Calculated properties

## aqueous SiH₂(GeH₃)-GeH₃ + F⁻ reaction (Si–Ge cleavage, SiGe cluster model), 2 additional explicit water molecules, 1 M etchant, associative mechanism
ωB97M-V/SMD//B3LYP-D4 results
remark: this method missed its lab check; ωB97M-V's barriers for Ge and SiGe are far above those from measured etch rates
gas-phase ΔEel part of the activation Gibbs energy at 25 °C: -82.0 kJ mol⁻¹
continuum solvation contribution to the Gibbs energy of activation at 25 °C: 104.0 kJ mol⁻¹
ΔZPE term of the free-energy barrier ΔG‡ at 25 °C: -6.8 kJ mol⁻¹
thermal enthalpy contribution to the Gibbs free energy of activation at 25 °C: 0.9 kJ mol⁻¹
entropic contribution (−TΔS‡) to the Gibbs free energy of activation at 25 °C: 47.1 kJ mol⁻¹

## RuAl (Pm-3m), W migration by the vacancy mechanism, starting from W on Ru's site and a vacancy of Ru, whose lowest pair has W moved to Al's site
PBEsol on r2SCAN geometries results
remark: not checked against measurements; an upper bound; activation energies built on it missed their lab check
activation energy for migration in three dimensions: 2.78 eV
maximum saddle-point energy of the dopant-moving jumps, with the lowest dopant–vacancy pair as zero: 2.36 eV

## amorphous InGaZnO4 of low density (5.24 g/cm³), metal with a share of the trapped electrons at an O vacancy holding one H (charge -1; with two electrons trapped on metals)
LAK ΔSCF on r2SCAN geometries results
remark: not checked against measurements; a learned potential made the glass; some sites may ionize in a larger cell; some sites include a lasting rearrangement of the glass; most sites are probably less stable than at charge +1
In 3d ΔBE spread (1σ over the 28 selected sites that are In): 0.36 eV

## HfB₂ (P6/mmm), V_Hf–F complex, 6 B and 2 Hf around the fluorine atom
r2SCAN results
remark: not checked against measurements
interstitial F–vacancy binding energy without zero-point correction (positive = attractive): 3.02 eV
binding energy Eb between the vacancy and the F interstitial (zero-point vibrations included, positive if binding is favourable): 3.06 eV